Simulation summary

formula	symmetry	case	functional	result
Ca7Sc2O10	Cmcm	(130) surface	r2SCAN meta-GGA	E_surf 0.85 J/m^2
potassium scandium oxide KSc₃O₅	Pnma, no. 62	-	r2SCAN meta-GGA	G-modulus 54 GPa; modulus of elasticity 134 GPa
Ag₂Ga₃AlO₆(OH)₂	Pm, no. 6	-	HSE06 hybrid DFT	calculated Eg (with SOC) 3.10 eV
Zr-Ir-Zn compound ZrIrZn	Cmcm, no. 63	(010) slab	DFT-LDA	E_surf 2.02 J/m^2
ZnGa2GeAs4	I-4	-	r2SCAN+rVV10	volume per atom 22.4 Å³ per atom
VO[BO₂F(OH)]	P1̄, no. 2	-	the RPA on the rivals' mixture (on r2SCAN's orbitals)	RPA energy with respect to decomposition products 84 meV/atom
CsTa2WS6	P63/mcm	-	r2SCAN meta-GGA	volume per atom 25.5 Å³ per atom
lead hafnium oxide PbHfO₄	Cmmm, no. 65	-	HSE06 hybrid DFT	calculated Eg (direct) 2.54 eV; calculated Eg (with SOC) 2.58 eV
LuTe3	P21	(001) surface	r2SCAN+D4	work function 6.03 eV
rubidium scandium zirconium oxide RbScZr₂O₆	P3̄1m, no. 162	-	r2SCAN meta-GGA	density ρ 3.69 g/cm³; E_hull (compound itself excluded from the hull) 75 meV/atom; cohesive energy (E_coh) 6.71 eV per atom
ruthenium silicide RuSi	I4/mmm, no. 139	(001) slab, slab: large	RPBE	E_ads(H) from RPBE -0.56 eV
SrMg2As2	P-3m1	-	r2SCAN, without spin-orbit coupling, at 300 K	conduction-band density of states effective mass 1.41 m0; hole DOS mass 1.55 m0
Ba₂BeS₂F₂(110)	Ibam, no. 72	-	r2SCAN+rVV10	semilocal IP 3.70 eV; depth of the conduction band minimum below the vacuum level in semilocal DFT -0.13 eV
Be₂CO₄	R3̄, no. 148	-	r2SCAN meta-GGA	enthalpy of formation -2.17 eV per atom
NaPb₂BiSe₂S₂	R3̄m, no. 166	-	r2SCAN+rVV10	K0 44 GPa
NiGeO4	Pnma	(100) surface	r2SCAN+rVV10	semilocal IP 8.28 eV; depth of the conduction band minimum below the vacuum level in semilocal DFT 7.25 eV